DFT results

We ran r2SCAN meta-GGA on YAgSn in P63mc and found that its Re(ε) at 633 nm is 11 and its ε_2 at 633 nm is 35.
We ran r2SCAN meta-GGA on tetragonal AuBa2Pt3Sn4 in P-4m2 and found that its Re(ε) at 633 nm is -11 and its ε_2 at 633 nm is 16.
We ran r2SCAN meta-GGA on hexagonal Ge3Ir2Ti3 in P-62m and found that its Re(ε) at 633 nm is 14 and its ε_2 at 633 nm is 27.
We ran r2SCAN meta-GGA on orthorhombic BaP3Rh5 in Cmcm and found that its Re(ε) at 633 nm is 3.7 and its ε_2 at 633 nm is 23.
When tetragonal CoNiPd2 in P4/mmm is calculated with r2SCAN meta-GGA, the Re(ε) at 633 nm is -14 and the ε_2 at 633 nm is 24.
When trigonal CaS3Y2 in P-3m1 is calculated with r2SCAN meta-GGA, the Re(ε) at 633 nm is -5.8 and the ε_2 at 633 nm is 3.8.
We ran r2SCAN meta-GGA on Ti3RhPdIn3 in P-6 and found that its Re(ε) at 633 nm is -0.38 and its ε_2 at 633 nm is 21.
We ran r2SCAN meta-GGA on Zr8C3N2 in C2/m and found that its Re(ε) at 633 nm is -0.87 and its ε_2 at 633 nm is 18.
When La2TiRh4Ge3 in P-4m2 is calculated with r2SCAN meta-GGA, the Re(ε) at 633 nm is 8.2 and the ε_2 at 633 nm is 18.
We ran r²SCAN+rVV10 on orthorhombic TbTe3 in Cmcm and found that its Re(ε) at 633 nm is -3.1 and its ε_2 at 633 nm is 2.7.
We ran r2SCAN meta-GGA on Cu3Au2Al in Cmmm and found that its Re(ε) at 633 nm is -15 and its ε_2 at 633 nm is 6.2.
When La2Ir2Si in C2/c is calculated with r2SCAN meta-GGA, the Re(ε) at 633 nm is 3.4 and the ε_2 at 633 nm is 19.
We ran r2SCAN meta-GGA on tetragonal Cu2ErSi2 in I4/mmm and found that its Re(ε) at 633 nm is 0.03 and its ε_2 at 633 nm is 20.
We ran r2SCAN meta-GGA on monoclinic CoEr2Si2 in C2/m and found that its Re(ε) at 633 nm is 3.6 and its ε_2 at 633 nm is 16.
When tetragonal GeMn3Rh4 in I4/mmm is calculated with r2SCAN meta-GGA, the Re(ε) at 633 nm is 1.1 and the ε_2 at 633 nm is 19.
We ran r2SCAN meta-GGA on tetragonal Rh5Sc4Zn in P4/mmm and found that its Re(ε) at 633 nm is -4.9 and its ε_2 at 633 nm is 12.